Th11Os8Ta2B2O20 in P4/mmm, tetragonal / DFT (r2SCAN) / volume 14.8 Å³/atom